Compound	Symmetry	Case	Functional	Result
Zr₆CN	P-31c	P_N, 1 in 4	PET-MAD-S 1.6 (machine-learned potential)	substitution energy 1.62 eV
MgZn4Se4Te	Imm2	-	HSE06	mean atomic volume 24.9 Å^3/atom
arsenic telluride	-	atomically thin sheet	WC	electron affinity 4.27 eV
Bi4Sb2Se3Te6	P3m1	neutral Bi vacancy (site 2 of 4), 45-atom cell, from the pure elements	rVV10	defect formation energy 2.75 eV